ScCuOTe [P4/nmm, No. 129] by r2SCAN meta-GGA => in-plane (ab) hole effective mass 0.34 m₀, hole effective mass along [001] 2.2 m₀